DFT results

* ordered CoGe₀.₁₂₅Si₀.₈₇₅ in #8: DFT (LDA) net magnetic moment 0.0 μB/atom
* Be5CoO6 in Cm: DFT (r2SCAN) (remark: not the ground state) net magnetic moment 0.2 μB/atom
* MnFe2Pd4Ni5 in Pmm2, +1.2% biaxial strain in the (100) plane: DFT-PBEsol net magnetic moment 1.2 μB/atom
* FeSn₂W in #4, under biaxial strain of +2.4% in the (010) plane: DFT-PBEsol net magnetic moment 0.5 μB/atom
* magnetite (Fe3O4) in Fd-3m: DFT-PBEsol (remark: not the ground state) net magnetic moment 1.8 μB/atom; vs measured: saturation moment per atom = 0.586 μB (approximate)
* copper difluoride in #61, -1% [100] uniaxial strain: LDA+U net magnetic moment 0.0 μB/atom
* Co₄Ni₂Rh in #160: DFT-PBE net magnetic moment 1.3 μB/atom
* Fe2SbPSe6, sheet, +1.5% biaxial strain in its plane: revPBE net magnetic moment 0.2 μB/atom